Calculated properties

DFT (PBEsol) gives RuCa$_{4}$N$_{4}$ (space group P-1) a heat of formation of -0.72 eV per atom.